Simulation summary

## 4H-SiC(0001), with one H on each top Si atom, after replacing 1.0 H per nm² by F, 0.98 nm² cell
r2SCAN+rVV10 results
remark: from a provisional projection; on the hexagonally stacked one of this polytype's two terraces
mean ICOHP of the intact Si–C back bonds before modification, for surface Si bonded to 1 F of the added atoms: -7.02 eV
bond-averaged ICOHP for intact back bonds from surface Si with 1 added F to neighboring C, after modification: -7.42 eV